DFT results

transition-state theory on r²SCAN+rVV10 predicts that the reaction [C3H3N2]* + Ru(EtCp)2 → EtCp* + [C3H3N2]Ru(EtCp)* (Ru(EtCp)2 = bis(ethylcyclopentadienyl)ruthenium) at a full inhibitor layer of imidazole (bound by imidazole → C3H3N2* + ½ H2; 3.9 per nm²), less one molecule per cell, on TiN (100), bare (1.78 nm² periodic slab, gas held at 10 Pa) (remark: not checked against measurements; a lower path may exist; from a constrained structure, not a true saddle; the constraint may raise the top; with estimated vibrations) has an Arrhenius activation energy of the surface reaction starting from the adsorbed state at 250 °C of 1.74 eV, a log10 of the frequency factor for reaction of the adsorbed molecule in s⁻¹ at 250 °C of 13.1, a common logarithm of the forward reaction rate coefficient (per second, from the adsorbed state) at 250 °C of -3.7, a decadic logarithm of the reverse reaction rate constant, k in s⁻¹, at 250 °C of 8.8 and a log10 of the forward rate per site in s⁻¹ at 250 °C, ignoring the reverse reaction of -3.8.
transition-state theory on ωB97M-V//r²SCAN+rVV10 gives the reaction O-H* + SiMe3(NMe2) → O-SiMe3* + HNMe2 (SiMe3(NMe2) = (dimethylamino)trimethylsilane) on aminated monoclinic HfO2(001), with 3.8 bridging NH2 and 3.8 bridging OH per nm² (1.06 nm² cell, gas at 10 Pa) (remark: r2SCAN+rVV10 missed its lab check on sticking probabilities; an approximate top, which may be no true saddle; the slab has a lower form; with estimated vibrations) a lg(r$_{net}$ / s⁻¹) per site, competing pathways excluded, T = 150 °C of -18.4, a lg(r$_{net}$ / s⁻¹) per site, competing pathways excluded, T = 250 °C of -15.5, a lg(r$_{net}$ / s⁻¹) per site, competing pathways excluded, T = 350 °C of -13.5 and a lg(r$_{net}$ / s⁻¹) per site, competing pathways excluded, T = 450 °C of -12.1.
HSE06-D3(BJ)//r²SCAN+rVV10 gives the reaction O-H* + Ru(tmm)(CO)3 → O-Ru(CO)3(tmm·H)* (Ru(tmm)(CO)3 = tricarbonyl(trimethylenemethane)ruthenium) on α-cristobalite SiO2(101) with 4.9 single silanols per nm² (1.63 nm² cell) (remark: not checked against measurements) a reaction energy to the adsorbed products, relative to the separated reactants of -0.65 eV.
rev-vdW-DF2//r²SCAN+rVV10 gives the reaction MoO2(acac)* + H2 → MoHO(OH)(acac)* on amorphous MoO3 with 4.1 OH per nm² (a model of molybdenum's native oxide), carrying the product of O-H* + MoO2(acac)2 → O-MoO2(acac)* + Hacac (1.46 nm² cell) (remark: not checked against measurements; a structure isn't fully relaxed; one patch of a glass that a learned potential made; the precursor's own reaction is doubtful) an activation energy from the adsorbed state of 1.74 eV.
transition-state theory on HSE06-D3(BJ)//r²SCAN+rVV10 gives H2 adsorbed on β-Si3N4(0001) with 6.0 OH and 6.0 NH per nm², carrying the product of O-H* + Ru(EtCp)(dmpd) → O-Ru(EtCp)* + Hdmpd (lateral cell area: 1.50 nm²) (remark: not checked against measurements; includes a rearrangement of the surface; the reference surface relaxed to a lower form; the slab has a lower form) an Arrhenius parameter E$_{a}$ of molecular desorption at 250 °C of 0.51 eV, a base-10 logarithm of the rate constant for desorption of the intact molecule in s⁻¹ at 150 °C of 9.2, a base-10 logarithm of the rate constant for desorption of the intact molecule in s⁻¹ at 250 °C of 10.4, a base-10 logarithm of the rate constant for desorption of the intact molecule in s⁻¹ at 350 °C of 11.2 and a base-10 logarithm of the rate constant for desorption of the intact molecule in s⁻¹ at 450 °C of 11.7.
rev-vdW-DF2//r²SCAN+rVV10 predicts that the reaction Ru(dmbd)(CO)3 → Ru(dmbd)(CO)2* + CO* (Ru(dmbd)(CO)3 = tricarbonyl(2,3-dimethylbutadiene)ruthenium) on bare cubic TaN(100), distorted (lateral cell area: 1.54 nm²) (remark: r2SCAN+rVV10 missed its lab check on barriers; a lower path may exist; a structure isn't fully relaxed; an unconfirmed saddle; its electronic state is in doubt; the ideal slab's distortion is peculiar to this cell) has a TS energy relative to separated reactants of -1.95 eV.
transition-state theory on r²SCAN+rVV10 predicts that the reaction RuCpEt(CO)2 → Ru(C5H5)Et(CO)* + CO* (RuCpEt(CO)2 = dicarbonyl(cyclopentadienyl)(ethyl)ruthenium) on disordered RuO$_{2}$/Ru(0001) with 3.8 OH nm⁻², a stand-in for ruthenium's native oxide (1.57 nm² periodic slab, gas held at 10 Pa) (remark: this method missed its lab check on sticking probabilities; one patch of a glass that a learned potential made; the product can fall back, so it assumes a further step that takes 1 s; with estimated vibrations) has a lg(r$_{net}$ / s⁻¹) per site, competing pathways excluded, T = 150 °C of -7.7, a lg(r$_{net}$ / s⁻¹) per site, competing pathways excluded, T = 250 °C of -9.0, a lg(r$_{net}$ / s⁻¹) per site, competing pathways excluded, T = 350 °C of -9.9 and a lg(r$_{net}$ / s⁻¹) per site, competing pathways excluded, T = 450 °C of -10.6.
optB88-vdW//r²SCAN+rVV10 gives the reaction Ru(dmpd)2 → Ru(dmpd)* + dmpd* (Ru(dmpd)2 = bis(2,4-dimethylpentadienyl)ruthenium) at a full inhibitor layer of aniline (bound by aniline → C6H6N* + ½ H2; 5.4 per nm²), less one molecule per cell, on clean Cu(111) surface (lateral cell area: 1.48 nm²) (remark: not checked against measurements; a surface atom is drawn up, over an unknown barrier; from a constrained structure, not a true saddle; the inhibitors move aside, over an unknown barrier) a TS energy relative to separated reactants of 2.49 eV, an activation energy from the adsorbed state of 3.25 eV and a change in transition-state energy on inhibition, inhibited minus uninhibited, most favourable site on each surface of 1.73 eV.
transition-state theory on r²SCAN+rVV10 (no better than guessing on published processes) predicts that the initial uptake of tricarbonyl(trimethylenemethane)ruthenium with no inhibitor on Si0.5Ge0.5(100), with OH on each dimer's Si and H on its Ge, on alternate sides of the row versus amorphous SiO2 with 4.1 OH per nm² (precursor at 10 Pa) (remark: this method missed its lab check on sticking probabilities; first steps on ideal surfaces, not a film's selectivity; one patch of a glass that a learned potential made; the reference surface relaxed to a lower form; the slab has a lower form; this approach missed its lab check on selectivity; uptake on hydroxylated SiGe is rough) has a log10 uptake-rate ratio, hydroxylated SiGe vs. SiO$_{2}$, at 150 °C of -3.6.
transition-state theory on rev-vdW-DF2//r²SCAN+rVV10 gives the reaction [C5H14NSi]* + Ru(tmm)(CO)3 → [C5H14NSi]Ru(tmm)(CO)2* + CO (Ru(tmm)(CO)3 = tricarbonyl(trimethylenemethane)ruthenium) at a full inhibitor layer of (dimethylamino)trimethylsilane (bound by SiMe3(NMe2) → SiC5H14N* + H*; 2.7 per nm²) on bare Si-Co-Si-terminated CoSi$_{2}$(111) surface (1.10 nm² periodic slab, gas held at 10 Pa) (remark: not checked against measurements; from a constrained structure, not a true saddle; with estimated vibrations) a common logarithm of the forward reaction rate coefficient (per second, from the adsorbed state) at 250 °C of -23.8.
transition-state theory on r²SCAN+rVV10 predicts that MoCl5 adsorbed on a full inhibitor layer of benzoic acid (bound by PhCOOH → C7H5O2* + ½ H2; 2.0 per nm²) on clean Mo(110) surface (lateral cell area: 1.54 nm²) (remark: not checked against measurements; with estimated vibrations) has an Arrhenius parameter E$_{a}$ of molecular desorption at 400 °C of 2.32 eV, a base-10 logarithm of the Arrhenius A factor for non-dissociative desorption in s⁻¹ at 400 °C of 18.1, a base-10 logarithm of the rate constant for desorption of the intact molecule in s⁻¹ at 250 °C of -4.3, a base-10 logarithm of the rate constant for desorption of the intact molecule in s⁻¹ at 400 °C of 0.7 and a base-10 logarithm of the rate constant for desorption of the intact molecule in s⁻¹ at 550 °C of 3.8.
transition-state theory on optB88-vdW//r²SCAN+rVV10 predicts that the reaction Hf(NMe2)4 → C8H23HfN4* + H* (by C-H scission; Hf(NMe2)4 = tetrakis(dimethylamido)hafnium) at a full inhibitor layer of butylsilane (bound by SiH3(nBu) → SiC4H10* + H2; 6.3 per nm²) on clean Ru(0001) surface (1.57 nm² periodic slab, gas held at 10 Pa) (remark: not checked against measurements; a surface atom is drawn up, over an unknown barrier; from a constrained structure, not a true saddle; the inhibitors move aside, over an unknown barrier; the reference layer relaxed to a lower form; with estimated vibrations) has a common logarithm of the forward reaction rate coefficient (per second, from the adsorbed state) at 250 °C of -61.2.
transition-state theory on ωB97M-V//r²SCAN+rVV10 gives H2 adsorbed on amorphous TiO$_{2}$ with 4.1 OH per square nanometre, following O-H* + MoO$_{2}$Br$_{2}$ → O-MoO$_{2}$Br* + HBr (1.46 nm² periodic slab, gas held at 10 Pa) (remark: not checked against measurements; one patch of a glass that a learned potential made; the precursor's own reaction is doubtful) a log10 of the equilibrium fractional coverage of the molecular (non-dissociated) precursor state at 250 °C, ignoring its reactions of -7.1.
r²SCAN+rVV10 predicts that the reaction Ge-H* + SiCl4 → Ge-SiCl3* + HCl on Si$_{0.5}$Ge$_{0.5}$(100)-(2×1) with the dangling bond of each dimer atom saturated by one H (lateral cell area: 1.22 nm²) (remark: one random arrangement of the alloy; other bonds change too) has a Si-Ge distance of the bond formed in the reaction, in the product geometry of 2.36 Å.
optB88-vdW//r²SCAN+rVV10 gives the reaction [C6H6N]* + GaCl3 → Cl* + [C6H6N]GaCl2 at a full inhibitor layer of aniline (bound by aniline + OH* → C6H6N* + H2O; 4.5 per nm²), less one molecule per cell, on a-Al$_{2}$O$_{3}$ (7.2 OH/nm²) (lateral cell area: 1.11 nm²) (remark: not checked against measurements; from a constrained structure, not a true saddle; one patch of a glass that a learned potential made; the slab has a lower form) a TS energy relative to separated reactants of -0.35 eV and an activation energy from the adsorbed state of 0.91 eV.
transition-state theory on optB88-vdW//r²SCAN+rVV10 gives the reaction Ge-H* + SnCl4 → Ge-SnCl3* + HCl on Ge(100)-(2×1) with two H per dimer, one on each dimer atom (1.28 nm² periodic slab, gas held at 10 Pa) (remark: r2SCAN+rVV10 missed its lab check on sticking probabilities; an approximate top, which may be no true saddle) a common logarithm of the forward reaction rate coefficient (per second, from the adsorbed state) at 250 °C of 4.2.